Calculated properties

With r2SCAN and r2SCAN+rVV10, we obtain for monoclinic Sn2SeS3 [Cm, No. 8] (remark: signs depend on the cell's orientation) an electrooptic constant r23 of 0.70 pm/V, an electrooptic constant r42 of 0.70 pm/V, an electrooptic constant r11 of 0.38 pm/V, an electrooptic constant r53 of 0.37 pm/V, an electrooptic constant r31 of 0.24 pm/V and an electrooptic constant r13 of -0.11 pm/V.